intermetallic NbAuAl (I4mm)
functional: r2SCAN
resistivity times mean free path along worst axis: 26.5 ×10⁻¹⁶ Ω m²

Y3NiGa3Ge2 (yttrium nickel gallium germanide) (P-62m)
functional: r2SCAN
resistivity times mean free path along worst axis: 21.2 ×10⁻¹⁶ Ω m²